DFT results

With DFT (PBEsol), we obtain for Sr3CaAu4Sb4 [Fmm2] (remark: doubtful: the cell and its end members may not have kept one structure) a SrAuSb–CaAuSb mixing energy (P-6m2 endmembers as reference) of 4.869 meV/atom.